Calculated properties

formula, case, theory, remark, reactive adsorption energy relative to the gas-phase molecule (negative = exothermic) [eV]
SiH4 on the bare p(2×2)-reconstructed Si(100) surface with buckled dimers, "coverage 0.85 per nm², reacted: split into SiH3 (on Si) and H (on Si), 1 Si-H bond opened", ωB97M-V//r2SCAN+rVV10, the same calculation in r2SCAN+rVV10 missed its lab check; other products may be lower, -1.85
acetone adsorbed on amorphous SiO2 with 4.1 OH per nm², "coverage 0.69 per nm², reacted: its O on 1 Si, 1 of its C on 1 O, inserted into a surface bond, and in the surface 1 Si-O bond opened", HSE06-D3//r2SCAN+rVV10, "the same calculation in r2SCAN+rVV10 missed its lab check; one small patch, and a learned potential made the glass; the surface is metastable, as it has a lower form; other products may be lower", -1.29